{"formula": "monoclinic NbWReS₆", "sg": "Cm", "xc": "PBE+D3(BJ)", "calculated minimum vertical band gap [eV]": 1.005}